Computed values

r2SCAN+U gives Rb2NiPd3F12 in C2 an energy of formation of -1.99 eV per atom. r²SCAN predicts that Sr2Ir2InSi in P4mm has an interband ε2 (0.5 eV) of 3.1, an interband ε2 (0.75 eV) of 2.9, an interband ε2 (1 eV) of 11, an interband ε2 (1.25 eV) of 28, an interband ε2 (1.5 eV) of 26 and an interband ε2 (2 eV) of 14. r2SCAN+U+rVV10 predicts that Li2MoCl6 in R-3 has a computed least direct gap of 1.27 eV. r²SCAN predicts that CaPt2Sn in P63/mmc has an interband ε2 (3 eV) of 9.0 and an interband ε2 (5 eV) of 6.3. r2SCAN+rVV10 predicts that Ba2PdPt3Bi4 in P-4m2 has a mean Bader charge (Ba) of 1.31 e, a mean Bader charge (Pd) of -0.52 e, a mean Bader charge (Pt) of -1.02 e and a mean Bader charge (Bi) of 0.24 e. HSE06 gives LiCaVO4 in Cmcm a computed band gap of 5.24 eV. r²SCAN gives SrZnGa in P-6m2 an elastic constant (C11) of 96.6 GPa, an elastic constant (C12) of 20.7 GPa, an elastic constant (C13) of 34.7 GPa, an elastic constant (C33) of 32.9 GPa and an elastic constant (C44) of 29.3 GPa. r2SCAN + spin-orbit coupling predicts that LaAu3Sc4O12 in Im-3 has a r2SCAN gap with the coupling of 2.21 eV. r2SCAN+rVV10 shifted to the HSE06 gap predicts that RbGeNbS5 in P-1 has a refractive index at 589 nm (at 53° from a) of 2.55, a refractive index at 589 nm (at 28° from b) of 2.83 and a refractive index at 589 nm (at 33° from c) of 3.14. r²SCAN predicts that Ta3O7F in Cmmm has an electron density of states mass of 0.66 m_e, an effective density of conduction states at 300 K of 1.3e+19 per cm³, a distance to the next conduction band of 0.57 eV, a hole mass of 2.9 m_e, a hole density of states mass of 8.9 m_e and an effective density of valence states at 300 K of 6.7e+20 per cm³. r2SCAN+U+rVV10 predicts that Sn3VBr8 in R-3m has a volume of 32.2 Å³ per atom. r²SCAN predicts that CaIrSiO6 in P-31c has a mean Bader basin volume (Ca) of 12.1 Å³, a mean Bader basin volume (Ir) of 10.9 Å³, a mean Bader basin volume (Si) of 2.5 Å³ and a mean Bader basin volume (O) of 13.3 Å³.